a shorted thin-film capacitor of wurtzite-structured Zn$_{0.67}$Mg$_{0.33}$O(0001) with Al-terminated RuAl(001) as top and bottom electrodes (RuAl of CsCl structure type constrained to the film's in-plane cell, ordered alloy 8 cationic layers thick with minority cations along zigzag chains, one domain, sharp interfaces) was studied in r2SCAN+rVV10 (remark: not checked against measurements; the electrode is strained by up to 5.9%; sensitive to the k-mesh; carriers spilled into the film in r2SCAN+rVV10, so barriers and fields reflect a pinned band edge, not the interface), where its E$_{z}$ in the film (+z along the out-of-plane polarization) equals -1.8 MV/cm.

A Si–vacancy defect pair (SiAl–VAl) in theta-alumina (charge -2, C2h symmetry, atom: the defect's Si, with 6 O as neighbours) was studied in PBEsol at r2SCAN's lattice, where its largest wavenumber from the one-atom partial Hessian (rest of the lattice frozen) equals 628 1/cm.

Within DFT (LDA), polar orthorhombic (Pca21) Hf0.5Zr0.5O2 with Eu on 12.5% of the cation sites and compensating vacancies on 3.12% of the O sites (stress-free, one quasi-random Hf14Zr14Eu4O62 cell, uniform polarization reversal with oxygen crossing the cation planes, through Pbcm) (remark: not checked against measurements) is found to have a polarisation switching barrier of 161.3 meV per formula unit, an energy of the switched state referenced to the as-built state, dopants staying on the same sites of 25.4 meV per formula unit and a half the switched polarization along c of 71.1 μC/cm².

Within DFT (r2SCAN), a La–Li defect pair (La$_{\mathrm{Hf}}$–Li$_{\mathrm{i}}$) in monoclinic hafnium oxide (space group No. 14) (most favourable atomic arrangement for each defect charge) (remark: not checked against measurements) is found to have a lowest principal value of the force dipole tensor at defect charge q = 0 (positive when it dilates the crystal) of 18.5 eV, a P$_{2}$ (q = 0), elastic dipole tensor eigenvalue with P$_{1}$ ≤ P$_{2}$ ≤ P$_{3}$ (positive for expansion) of 21.3 eV and a largest principal value of the elastic dipole tensor in charge state 0 (positive for lattice expansion) of 30.4 eV.

Within HSE06 on r2SCAN geometries, a Ga atom (neighbours O at 1.85, 1.87, 1.89, 1.97 and 2.12 Å; nearest metal Ga at 3.00 Å; 4.21 Å from the defect) at an O vacancy with one H 2.1 Å away (charge 0; as H on metal; the missing O was bonded to 2 Ga; the metals nearest to the vacant site are Ga at 1.2 Å, Ga at 2.2 Å, Ga at 3.2 Å, Ga at 3.5 Å and Ga at 3.5 Å) in amorphous Ga$_{2}$O$_{3}$ (a-Ga$_{2}$O$_{3}$) (remark: not checked against measurements; a learned potential made the glass; this method's Ga and In couplings were 30 to 70% too small in two measured radicals; the isotropic part lacks core polarization; this form is never the stable one in HSE06) is found to have a Ga-69 isotropic HFCC of 21.4 MHz, a smallest-magnitude ⁶⁹Ga A-tensor principal value of 20.1 MHz, a gallium-69 principal hyperfine parameter A of intermediate magnitude of 20.6 MHz and a largest-magnitude principal value of the ⁶⁹Ga hyperfine tensor of 23.4 MHz.

An In atom (bonded to 6 O; 3.99 Å from the defect) at an O vacancy (charge 0; the missing O was bonded to 1 In, 2 Ga and 1 Zn; nearest metals In at 1.6 Å, Ga at 1.7 Å, Ga at 2.3 Å, Zn at 2.8 Å and Ga at 3.4 Å) in amorphous phase of In-Ga-Zn-O with 2:3:1 cation stoichiometry was studied in DFT (r2SCAN) (remark: such values missed their lab check, which had only other elements; a learned potential made the glass; the sign means little, as η is near 1), where its C_Q(¹¹⁵In) equals 245 MHz and its quadrupolar asymmetry equals 0.98.

Within ωB97M-V//ωB97X-D3(BJ), gaseous SeH(OtBu) (name: (tert-butoxo)hydridoselenium) is found to have an O(2p) character of the attached electron's orbital at the anion's equilibrium geometry of 62 %, a Se(4p) character of the attached electron's orbital at the anion's equilibrium geometry of 25 %, a C(2p) character of the attached electron's orbital at the anion's equilibrium geometry of 7 % and a √⟨r²⟩ of the excess-electron orbital at the anion's equilibrium structure of 1.9 angstrom.

a Ge vacancy near the interface of pseudomorphic Ge on Si(001) (8.0 Å into the Ge from interface 1, at a site bonded to 4 Ge) was studied in hybrid DFT (HSE06) (remark: one site in one model), where its total spin magnetic moment (q = -1) equals 1 Bohr magnetons, its shortest Ge-Ge distance across the vacancy in charge state -1 equals 2.79 angstrom and its maximum Hirshfeld spin moment on a single atom (Ge), charge state -1 equals 0.15 Bohr magnetons.

Within DFT (r2SCAN), an O atom (of a hydroxyl; neighbours Zn at 2.00 Å (which has 4 O), Zn at 2.03 Å (4 O), Zn at 2.11 Å (4 O); H at 0.986 Å; 0.99 Å from the defect) at interstitial H (charge -1; as a hydroxyl; nearest metals Zn at 2.4 Å, Zn at 2.5 Å, Zn at 2.5 Å, Ga at 2.5 Å and Zn at 2.9 Å) in amorphous phase of In-Ga-Zn-O with 1:1:2 cation stoichiometry (remark: such values missed their lab check; a learned potential made the glass; it may ionize in a larger cell; metals trap two of the electrons, and in HSE06 such forms are almost never as stable as charge +1) is found to have a ¹⁷O quadrupolar coupling constant C_Q of -4.13 MHz and a quadrupolar asymmetry of 0.31.

A Li–vacancy defect pair (LiZn–VZn) in wurtzite zinc oxide (charge -1, spin 1, about C1 symmetry, nucleus: Zn with 4 O at 1.94 to 2.00 Å, 5.33 Å from the atom with the most spin) was studied in DD-PBE0 on HSE06 geometries, where its ⁶⁷Zn electric quadrupole coupling e²qQ/h equals 16.7 MHz and its Voronoi atomic spin population ρ equals 0.005 electrons.

Dissolved Hf in Nb2N (space group P-31m) (rich limits set by the pure elements or spontaneous vacancies, ignoring other compounds) was studied in optB86b-vdW on r2SCAN geometries (remark: the same calculation in r2SCAN missed its lab check), where its Q (V_Nb mechanism, equilibrium, Nb-rich, from the most stable site) equals 6.18 eV and its equilibrium activation energy Q for diffusion via Nb vacancies in the N-rich limit, measured from its lowest-energy site equals 4.61 eV.

Antisite mixing between the sublattices of lanthanum disilicide (space group No. 141) (LRO parameter 0.74, ordered = 1, random = 0) was studied in r2SCAN on PBEsol geometries (remark: from only two cells; the lattice partly rebuilt itself on relaxing; a cell changed shape, which a film might not allow; not fully relaxed), where its DOS at E$_{F}$ equals 0.47 states/(eV atom) and its E − E$_{perfect}$ per atom equals 0.192 eV per atom.

Within PW6B95-D3(BJ)//ωB97X-D3(BJ) (ωB97X-V for some structures), the gas-phase reaction MoO2Br2 + Si(OH)3(Si(OH)3) → MoO2(Si(OH)3)Br + SiBr(OH)3 (second reactant: a molecular model of an oxygen vacancy, which is an Si-Si bond; surface modeled: silica) (remark: not checked against measurements; another of the model's groups binds in the highest saddle, which may lie too low; a far lower saddle may exist) is found to have a 298 K activation enthalpy for the singlet channel measured from the separated-reactant asymptote of 68.6 kJ mol⁻¹.

the reaction Zr(CH3CH(CH2)CH3)I3* + H* → ZrI3* + CH3CH(CH3)CH3* on Al-terminated D023-ZrAl3(110) was studied in rev-vdW-DF2 (remark: this method puts whole depositions too far uphill), where its reaction energy at infinite separation of the adsorbed species equals -0.02 eV.

Within DFT (r2SCAN), a Cl–N defect pair (ClO–NO) in cuprite (cuprous oxide) (charge 0, Cs symmetry, local vibrational mode: the 2nd highest of 2 found about its light atoms) (remark: its lab check passed, but had no case like this; the structure may be metastable in r2SCAN; may lie within the host's longitudinal optical band) is found to have a harmonic wavenumber of 662 1/cm.

An O atom (bonded to 3 Ga; 3.16 Å from the defect) at an O vacancy (charge 0; the missing O was bonded to 1 In and 2 Ga; nearest metals Ga at 1.4 Å, In at 2.0 Å, Ga at 2.7 Å, Ga at 2.9 Å and Ga at 3.3 Å) in amorphous ternary oxide containing indium and gallium in a mole ratio of 1 to 5 was studied in DFT (r2SCAN) (remark: such values missed their lab check; a learned potential made the glass), where its ¹⁷O quadrupolar coupling constant C_Q equals 4.07 MHz and its quadrupolar asymmetry equals 0.18.

A Be substitutional on C (Be$_{\mathrm{C}}$) in vanadium aluminum carbide (space group No. 194) was studied in DFT (r2SCAN) (remark: not checked against measurements), where its Be impurity formation energy, referenced to bulk Be and diamond equals 3.29 eV.

Within rev-vdW-DF2, the band of the bend of OH bonded to Si (mixed with the Si-O stretch of OH bonded to Si; motion of the slab's own bonds; the higher in wavenumber of 2 such; 2 modes per cell) at the reacting site before the step O-SiMe3* + ZrCl4 → O-ZrCl3* + SiMe3Cl (earlier: SiMe3(NMe2) binds at O-H and loses NMe2 as HNMe2) on α-cristobalite SiO$_{2}$(101) slab bearing 4.9 single silanols (≡Si-OH) per square nanometer of surface (1.6 nm² supercell) (remark: such values missed their lab check in r2SCAN+rVV10) is found to have a harmonic band position averaged over modes with intensities as weights of 965 1/cm.

the reaction [Cu(H$_{2}$O)$_{6}$]²⁺ + C$_{6}$H$_{8}$N$_{3}$O$_{2}$⁻ ⇌ [Cu(C$_{6}$H$_{8}$N$_{3}$O$_{2}$)(H$_{2}$O)$_{4}$]⁺ + 2 H$_{2}$O in aqueous solution (ligand, in any protonation state: L-histidinate) was studied in PBE0-D3(BJ)/SMD//B3LYP-D4 with no outer waters (remark: the same calculation in ωB97M-V/SMD missed its lab check; the method's mean absolute error on like measurements is 10.0 log units), where its log K for binding at 25 °C equals 22.9.

Within r2SCAN + one-dimensional multiphonon theory with HSE06 coupling, a Si–vacancy defect pair (SiHf–VO) in ordered Hf$_{0.5}$Zr$_{0.5}$O$_{2}$ (space group No. 7) (on the O sublattice with 2 Hf and 1 Zr neighbours, average bond length 2.11 Å, total magnetization 1 μB for q = +1 and 0 μB for q = 0, in a metastable structure at q = +1) (remark: it has rearranged away from the named sites; one charge is never the lowest (negative U); the host also self-traps holes; such values missed their lab check badly, and real capture can be far faster) is found to have a direct multiphonon hole capture cross-section at 300 K, charge state 0 of 6.2e-17 cm².

Within rev-vdW-DF2, the band of the C-C stretch of CH bonded to two C and Ru (the 3rd highest in wavenumber of 4 such; one mode per cell) at the reacting site after the step RuCp2 → Ru(C5H5)* + C5H5* on Ru(0001) with 0.25 ML of O in hcp hollows, (2×2) (1.0 nm² supercell) (remark: such values missed their lab check in r2SCAN+rVV10; another conformer than in r2SCAN+rVV10; the product may have lower forms) is found to have a harmonic wavenumber of 1100 1/cm.

A C atom (bonded to 2 H and C, and to N of the surface) of intact adsorbed C2H4 on clean GaN(10$\bar{1}$0) surface (surface concentration Γ = 1.01 nm⁻²) was studied in HSE06 ΔSCF on r2SCAN+rVV10 geometries (remark: not checked against measurements), where its ΔBE(C 1s) vs. C bonded to 2 H and C in C$_{2}$H$_{4}$(g) equals -0.61 eV.

The etch step (*Si)Ge(OH)3 + H(g) → *Si• + GeH(OH)3(g) (H• breaking the last Ge-Si back bond, from the Ge side) on Si(111), with one H on each top Si atom (1.15 nm² cell) was studied in HSE06-D3(BJ)//r2SCAN+rVV10 (remark: its k-points omit Γ, so the gap may be too wide), where its theoretical energy gap E$_{g}$ of the thin slab with its surface states prior to the reaction equals 1.85 eV, its slab HOMO energy vs. vacuum before the reaction step equals -5.44 eV, its lowest unoccupied orbital energy of the initial slab on the absolute vacuum scale equals -3.59 eV, its theoretical band gap E$_{g}$ of the thin slab after reaction (surface states included, any gas-phase product removed) equals 1.50 eV, its E$_{HOMO}$ of the reacted slab (E$_{vac}$ = 0, any gas product removed) equals -5.30 eV and its lowest unoccupied energy level of the slab relative to vacuum after the reaction step and removal of any gaseous product equals -3.80 eV.

a Si vacancy near the interface between SiO$_{2}$ and relaxed Si$_{0.25}$Ge$_{0.75}$(001) (distance into Si$_{0.25}$Ge$_{0.75}$ from interface 1: 8.0 Å, first coordination shell of 3 Ge and 1 Si) was studied in TASK (remark: one site in one model; includes a wider rearrangement of the stack; not converged with the cell's size; the same calculation in HSE06 missed its lab check), where its Fermi level position above the Si$_{0.25}$Ge$_{0.75}$ VBM where the stable charge state changes between 0 and -1 equals 0.04 eV, its Fermi level position above the Si$_{0.25}$Ge$_{0.75}$ VBM where the stable charge state changes between -1 and -2 equals 0.38 eV and its Fermi level position above the Si$_{0.25}$Ge$_{0.75}$ VBM where the stable charge state changes between -2 and -3 equals 0.78 eV.

the reaction CH3OH* → CH3O* + H* on Mo(321) precovered with 3.6 N(CH3)2 per nm² (1.11 nm² cell) was studied in RPBE//rev-vdW-DF2 (remark: any barrier to entering the layer is left out), where its energy of the activated complex relative to the reactant in the gas phase equals 0.99 eV.

Within LAK with a full core hole on r2SCAN geometries, an O atom (of a hydroxyl; neighbours Ga at 1.93 Å (which has 4 O), Ga at 1.98 Å (5 O); H at 1.003 Å; 1.0 Å from the defect) at interstitial H (charge +1; as a hydroxyl; nearest metals Ga at 2.3 Å, Ga at 2.4 Å, Ga at 2.7 Å, Ga at 3.0 Å and Ga at 3.0 Å) in amorphous phase of In-Ga-Zn-O with 1:4:1 cation stoichiometry (remark: such values missed their lab check; a learned potential made the glass) is found to have a change in oxygen K-edge X-ray absorption onset energy from that of the same atom without the defect of 1.69 eV and a change in oxygen K-edge X-ray absorption centroid energy from that of the same atom without the defect of 0.91 eV.

Within TASK on r2SCAN geometries, heavily zinc-doped 3C-SiC (F-43m, doping concentration 1.5×10²¹ cm⁻³, 3.12% C-site substitution) (periodic dopants in the neutral charge state, lattice vectors of the r2SCAN-relaxed undoped host, spin-orbit effects omitted) (remark: not checked against measurements; the valence band edge is ill-defined) is found to have a theoretical average energy of the spin-minority Zn p gap state, referenced to the valence-band maximum of 1.87 eV, a theoretical E$_{min}$ − E$_{VBM}$ of the minority-spin Zn p in-gap band of 1.61 eV, a theoretical top of the minority-spin Zn p impurity band in the band gap, measured from the valence band maximum of 2.16 eV, a minority-spin in-gap Zn p level occupation of 51 % and a Zn weight of the minority-spin Zn p gap level of 29 %.

Within r2SCAN ΔSCF on r2SCAN+rVV10 geometries, an N atom (bonded to 2 C and Hf, and to Si of the surface; one of 3 alike) of intact adsorbed Hf(NEtMe)4 on beta-Si$_{3}$N$_{4}$ (0001) (clean surface) (surface concentration Γ = 0.67 nm⁻²) (remark: its lab check passed, but had no case like this; the surface is metastable, as it has a lower form; partly dissociated, with a bond stretched by over 18%) is found to have a BE(N 1s) relative to E$_{vac}$ of the surface prior to adsorption (single-line experimental calibration) of 404.53 eV, a N 1s chemical shift referenced to the substrate's own N 1s line of 1.89 eV, a N 1s XPS shift due to initial-state effects, measured from the substrate's own peak of 1.78 eV and a screening component of the substrate-referenced nitrogen 1s binding-energy shift of 0.11 eV.

Within r2SCAN+rVV10, the etch step CHF3(g) → CHF2 (on 1 S) + F (on 1 Zn) (CHF3 breaking its C-F bond) on bare ZnS(110) of the F4̄3m zinc-blende polymorph (surface unit cell of 1.22 nm²) (remark: not checked against measurements) is found to have an adsorption energy of the unreacted molecule (negative = exothermic) of -0.35 eV and a reaction energy relative to the separated reactants of 0.34 eV.

A Zn atom (neighbours O at 1.95, 1.99, 2.11 and 2.26 Å; nearest metal Ga at 3.04 Å; 3.37 Å from the defect) at an O vacancy (charge +2; the missing O was bonded to 2 Ga and 2 Zn; nearest metals Ga at 1.8 Å, Ga at 2.0 Å, Zn at 2.1 Å, Zn at 2.6 Å and Zn at 3.4 Å) in amorphous Ga-Zn oxide (Ga:Zn = 1:1) was studied in DFT (r2SCAN) (remark: such values missed their lab check; a learned potential made the glass; the sign means little, as η is near 1), where its nuclear quadrupole coupling constant C_Q of ⁶⁷Zn equals -28.9 MHz and its quadrupolar asymmetry equals 0.97.

A C atom (bonded to H and 2 C; one of 5 alike) of intact adsorbed PhSH on hydroxylated ($\bar{1}$11) surface of monoclinic ZrO$_{2}$ with 4.5 bridging OH groups per nm² (surface concentration Γ = 0.75 nm⁻²) was studied in HSE06 ΔSCF on r2SCAN+rVV10 geometries (remark: not checked against measurements; at best metastable, as a reacted form is lower), where its core-level C 1s binding-energy shift (relative to C bonded to H and 2 C in gaseous PhSH, a mean over 5 such atoms) equals -0.58 eV.

Ta diffusion along the Σ9 (221)[1-10] symmetric tilt grain boundary in fcc Rh was studied in DFT (r2SCAN) (remark: this method missed its lab check), where its excess energy of Ta on a substitutional site over the most favorable Ta configuration there equals 0.00 eV, its energy of the Ta_Rh–V_Rh pair relative to the most stable Ta state there equals 1.40 eV and its relative stability of the Ta interstitial/interstitialcy (energy above the lowest-energy Ta state there) equals 1.98 eV.